* Sc4AuSnN2 (space group P-6m2), 197Au Mössbauer spectrum: r²SCAN Au quadrupole splitting -3.54 mm/s, V_zz(Au) -33.3 ×10²¹ V/m², electric field gradient asymmetry η at the gold nucleus 0.00
* YAuSi3 (space group P2/m, monoclinic), 197Au Mössbauer spectrum: r²SCAN Au quadrupole splitting -1.89 mm/s, V_zz(Au) -17.8 ×10²¹ V/m², electric field gradient asymmetry η at the gold nucleus 0.09
* Mg2FeIrO6 (space group R3, rhombohedral), 193Ir Mössbauer spectrum: r²SCAN Ir quadrupole splitting 3.06 mm/s, V_zz(Ir) 19.8 ×10²¹ V/m², electric field gradient asymmetry η at the iridium nucleus 0.03
* SrIrAl5 (space group P4/mmm, tetragonal), 193Ir Mössbauer spectrum: r²SCAN Ir quadrupole splitting 0.34 mm/s, V_zz(Ir) 2.23 ×10²¹ V/m², electric field gradient asymmetry η at the iridium nucleus 0.00
* MgIr3B (space group R-3m, rhombohedral), 193Ir Mössbauer spectrum: r²SCAN Ir quadrupole splitting -3.64 mm/s, V_zz(Ir) -21.9 ×10²¹ V/m², electric field gradient asymmetry η at the iridium nucleus 0.71
* YPtAu (space group Cmcm, orthorhombic), 197Au Mössbauer spectrum: r²SCAN Au quadrupole splitting -1.88 mm/s, V_zz(Au) -17.7 ×10²¹ V/m², electric field gradient asymmetry η at the gold nucleus 0.05
* AuRhTeO6 (space group P-31c), 197Au Mössbauer spectrum: r²SCAN Au quadrupole splitting 0.02 mm/s, V_zz(Au) 0.23 ×10²¹ V/m², electric field gradient asymmetry η at the gold nucleus 0.00
* YIr3Si7 (space group R-3c), 193Ir Mössbauer spectrum: r²SCAN Ir quadrupole splitting -2.15 mm/s, V_zz(Ir) -13.1 ×10²¹ V/m², electric field gradient asymmetry η at the iridium nucleus 0.62